First-principles data

compound	symmetry	case	method	remark	maximum zone-center phonon frequency (no LO-TO splitting) [cm-1]
TaV2Mo2Si10	I4/mmm	-	MACE-MPA-0 (machine-learned potential)	without LO-TO splitting	393
Ca₃In₄Al₂	C2/m	-	PET-MAD-S 1.6 (machine-learned potential)	without LO-TO splitting	261
K₂H₄CoS₂O₁₀	P1̄	-	MACE-MPA-0 (machine-learned potential)	without LO-TO splitting	3458
MgCd₃Se₃Te	P3m1	-	r2SCAN meta-GGA	without LO-TO splitting	286
Li₄CdN₂	C2/m	-	DFT-LDA	without LO-TO splitting	648
InTe	-	isolated sheet, keeping the InSe lattice	r2SCAN meta-GGA	without LO-TO splitting	224
NiAgAs	F-43m	-	r2SCAN meta-GGA	without LO-TO splitting	224
MnFe2Al	P4/mmm	-	PET-OMat-S (machine-learned potential)	without LO-TO splitting	371